Relaxed structures from a DFT study of Be on Ga's site next to Se on As's site in GaAs (F-43m)

They can include metastable forms, forms that only their symmetry keeps from distorting, and reference structures, such as a clean host or a free molecule. Many lattices were held, and may come from another functional. Learned potentials proposed many of the starting structures, and made any amorphous part.

A supercell with the defect (31 As, 1 Be, 31 Ga and 1 Se atoms), relaxed in r2SCAN:
64
Lattice="0 0 -11.3358 11.3362 0 0 0 -11.3362 0" pbc="T T T"
As 1.428 -9.942 -9.91
As 7.09 -9.911 -9.913
As 4.25 -7.086 -9.918
As 9.909 -7.092 -9.913
As 7.086 -4.251 -9.918
As 1.415 -4.241 -9.908
As 4.24 -1.416 -9.908
As 9.941 -1.43 -9.911
Ga 0.044 -8.475 -8.528
Ga 5.653 -8.509 -8.495
Ga 2.832 -5.665 -8.501
Ga 8.509 -5.653 -8.495
Ga 0.03 -2.81 -8.455
Ga 5.665 -2.833 -8.502
Ga 2.81 -0.031 -8.456
Ga 8.474 -0.045 -8.529
As 4.247 -9.929 -7.077
As 1.429 -7.094 -7.062
As 7.09 -7.091 -7.094
As 4.241 -4.241 -7.078
As 9.928 -4.248 -7.075
As 7.093 -1.429 -7.062
Se 9.998 -10 -7.006
As 1.328 -1.329 -7.008
Ga 0.006 -5.66 -5.661
Ga 5.664 -5.664 -5.658
Ga 2.797 -2.796 -5.693
Ga 5.66 -0.005 -5.662
Ga 2.81 -8.549 -5.638
Ga 8.475 -8.475 -5.625
Ga 8.548 -2.81 -5.637
Be 0.045 -0.044 -5.623
As 1.329 -9.997 -4.339
As 4.24 -7.096 -4.252
As 7.096 -4.241 -4.252
As 4.238 -1.417 -4.25
As 9.996 -1.329 -4.339
As 7.094 -9.942 -4.24
As 9.942 -7.095 -4.239
As 1.418 -4.238 -4.25
Ga 2.797 -11.311 -2.871
Ga 0.03 -8.55 -2.857
Ga 11.312 -2.796 -2.871
Ga 8.548 -0.031 -2.858
Ga 5.666 -8.502 -2.835
Ga 2.83 -5.664 -2.838
Ga 8.502 -5.666 -2.835
Ga 5.664 -2.83 -2.838
As 4.242 -9.926 -1.426
As 9.927 -9.929 -1.421
As 1.416 -7.097 -1.427
As 7.086 -7.087 -1.417
As 4.251 -4.251 -1.417
As 9.926 -4.242 -1.427
As 1.417 -1.417 -1.429
As 7.096 -1.416 -1.428
Ga 2.832 -8.503 -0.002
Ga 8.508 -8.51 -0.014
Ga 0.009 -5.665 -0.003
Ga 5.666 -5.667 -0.002
Ga 2.829 -2.83 -0.004
Ga 8.502 -2.834 -0.004
Ga 0.005 -0.006 -0.007
Ga 5.664 -0.01 -0.004

A supercell with the defect (31 As, 1 Be, 31 Ga and 1 Se atoms), relaxed in HSE06:
64
Lattice="0 0 -11.3358 11.3362 0 0 0 -11.3362 0" pbc="T T T"
As 1.429 -9.943 -9.91
As 7.091 -9.91 -9.912
As 4.251 -7.086 -9.917
As 9.91 -7.092 -9.912
As 7.086 -4.251 -9.917
As 1.414 -4.24 -9.907
As 4.24 -1.415 -9.907
As 9.941 -1.429 -9.91
Ga 0.044 -8.478 -8.527
Ga 5.654 -8.509 -8.494
Ga 2.833 -5.666 -8.501
Ga 8.509 -5.655 -8.494
Ga 0.032 -2.809 -8.452
Ga 5.666 -2.834 -8.501
Ga 2.809 -0.032 -8.452
Ga 8.476 -0.045 -8.527
As 4.247 -9.928 -7.076
As 1.428 -7.095 -7.062
As 7.091 -7.092 -7.094
As 4.239 -4.24 -7.078
As 9.928 -4.248 -7.076
As 7.094 -1.429 -7.062
Se 9.999 -10.001 -7.005
As 1.321 -1.321 -7.001
Ga 0.005 -5.663 -5.662
Ga 5.664 -5.664 -5.66
Ga 2.793 -2.794 -5.692
Ga 5.662 -0.006 -5.662
Ga 2.809 -8.552 -5.636
Ga 8.477 -8.477 -5.624
Ga 8.552 -2.809 -5.636
Be 0.038 -0.038 -5.63
As 1.321 -10.002 -4.347
As 4.24 -7.097 -4.253
As 1.418 -4.24 -4.25
As 7.097 -4.24 -4.253
As 4.239 -1.418 -4.25
As 10.002 -1.321 -4.347
As 7.095 -9.942 -4.239
As 9.942 -7.095 -4.239
Ga 2.793 -11.312 -2.875
Ga 0.032 -8.552 -2.859
Ga 11.312 -2.794 -2.875
Ga 8.552 -0.032 -2.859
Ga 5.666 -8.503 -2.834
Ga 2.831 -5.665 -2.837
Ga 8.503 -5.666 -2.835
Ga 5.665 -2.83 -2.837
As 4.239 -9.926 -1.428
As 9.928 -9.928 -1.42
As 1.415 -7.097 -1.428
As 7.086 -7.087 -1.417
As 4.251 -4.251 -1.417
As 9.926 -4.24 -1.428
As 1.417 -1.418 -1.429
As 7.097 -1.415 -1.428
Ga 2.833 -8.503 -0.002
Ga 8.509 -8.51 -0.013
Ga 0.007 -5.665 -0.003
Ga 5.667 -5.667 -0.001
Ga 2.83 -2.831 -0.003
Ga 8.503 -2.834 -0.002
Ga 0.005 -0.006 -0.006
Ga 5.664 -0.008 -0.003

A supercell with the defect (31 As, 1 Be, 31 Ga and 1 Se atoms), relaxed in PBEsol:
64
Lattice="0 0 -11.3358 11.3362 0 0 0 -11.3362 0" pbc="T T T"
As 1.43 -9.944 -9.909
As 7.092 -9.91 -9.911
As 4.25 -7.086 -9.918
As 9.91 -7.093 -9.911
As 7.085 -4.251 -9.918
As 1.414 -4.24 -9.908
As 4.24 -1.414 -9.908
As 9.943 -1.431 -9.91
Ga 0.043 -8.481 -8.524
Ga 5.654 -8.509 -8.495
Ga 2.831 -5.667 -8.503
Ga 8.509 -5.654 -8.495
Ga 0.033 -2.81 -8.453
Ga 5.666 -2.832 -8.503
Ga 2.81 -0.033 -8.452
Ga 8.48 -0.045 -8.524
As 4.247 -9.928 -7.076
As 1.43 -7.096 -7.061
As 7.093 -7.093 -7.094
As 4.239 -4.24 -7.081
As 9.928 -4.248 -7.076
As 7.094 -1.432 -7.061
Se 10.011 -10.013 -6.992
As 1.32 -1.321 -7.003
Ga 0.006 -5.663 -5.662
Ga 5.665 -5.665 -5.662
Ga 2.794 -2.794 -5.695
Ga 5.662 -0.006 -5.662
Ga 2.81 -8.552 -5.635
Ga 8.48 -8.481 -5.624
Ga 8.551 -2.81 -5.635
Be 0.035 -0.036 -5.633
As 1.32 -10.002 -4.348
As 4.24 -7.096 -4.254
As 1.416 -4.237 -4.252
As 7.095 -4.24 -4.253
As 4.237 -1.417 -4.251
As 10.001 -1.321 -4.348
As 7.094 -9.944 -4.237
As 9.943 -7.095 -4.237
Ga 2.794 -11.309 -2.874
Ga 0.033 -8.552 -2.857
Ga 11.309 -2.794 -2.874
Ga 8.552 -0.033 -2.858
Ga 5.666 -8.501 -2.836
Ga 2.83 -5.664 -2.839
Ga 8.501 -5.667 -2.836
Ga 5.664 -2.829 -2.838
As 4.239 -9.923 -1.429
As 9.928 -9.929 -1.42
As 1.415 -7.096 -1.428
As 7.085 -7.086 -1.418
As 4.25 -4.25 -1.418
As 9.923 -4.24 -1.429
As 1.417 -1.417 -1.431
As 7.095 -1.414 -1.428
Ga 2.831 -8.501 -0.001
Ga 8.509 -8.509 -0.014
Ga 0.006 -5.665 -0.003
Ga 5.666 -5.666 -0.002
Ga 2.83 -2.83 -0.004
Ga 8.501 -2.832 -0.002
Ga 0.006 -0.006 -0.006
Ga 5.665 -0.006 -0.003

A supercell with the defect (31 As, 1 Be, 31 Ga and 1 Se atoms), relaxed in RPBE:
64
Lattice="0 0 -11.3358 11.3362 0 0 0 -11.3362 0" pbc="T T T"
As 1.431 -9.946 -9.909
As 7.095 -9.91 -9.909
As 4.251 -7.086 -9.918
As 9.91 -7.095 -9.909
As 7.086 -4.251 -9.918
As 1.414 -4.239 -9.907
As 4.239 -1.414 -9.907
As 9.944 -1.432 -9.909
Ga 0.045 -8.483 -8.522
Ga 5.654 -8.509 -8.495
Ga 2.831 -5.667 -8.502
Ga 8.509 -5.654 -8.495
Ga 5.667 -2.832 -8.502
Ga 8.482 -0.045 -8.521
Ga 0.035 -2.808 -8.449
Ga 2.807 -0.036 -8.448
As 4.247 -9.928 -7.076
As 1.431 -7.096 -7.058
As 7.094 -7.095 -7.094
As 4.238 -4.238 -7.08
As 9.928 -4.248 -7.076
As 7.094 -1.432 -7.059
Se 10.018 -10.019 -6.986
As 1.31 -1.311 -6.992
Ga 0.005 -5.662 -5.662
Ga 5.665 -5.665 -5.663
Ga 2.79 -2.791 -5.697
Ga 5.661 -0.006 -5.662
Ga 2.808 -8.555 -5.632
Ga 8.482 -8.483 -5.623
Ga 8.555 -2.807 -5.632
Be 0.03 -0.03 -5.638
As 1.31 -10.012 -4.357
As 10.012 -1.311 -4.358
As 4.24 -7.097 -4.254
As 1.417 -4.237 -4.251
As 7.097 -4.239 -4.254
As 4.236 -1.418 -4.251
As 7.095 -9.946 -4.237
As 9.945 -7.096 -4.237
Ga 2.79 -11.308 -2.877
Ga 0.036 -8.555 -2.86
Ga 11.307 -2.791 -2.878
Ga 8.555 -0.036 -2.861
Ga 5.667 -8.502 -2.837
Ga 2.83 -5.664 -2.839
Ga 8.501 -5.667 -2.837
Ga 5.664 -2.829 -2.838
As 4.238 -9.925 -1.43
As 9.928 -9.928 -1.421
As 1.414 -7.097 -1.428
As 7.086 -7.086 -1.417
As 4.25 -4.251 -1.417
As 9.923 -4.238 -1.43
As 1.416 -1.417 -1.432
As 7.097 -1.414 -1.429
Ga 2.831 -8.502 -0.001
Ga 8.509 -8.509 -0.014
Ga 0.005 -5.665 -0.003
Ga 5.666 -5.666 -0.002
Ga 2.829 -2.829 -0.005
Ga 8.501 -2.831 -0.001
Ga 0.005 -0.006 -0.006
Ga 5.665 -0.005 -0.003
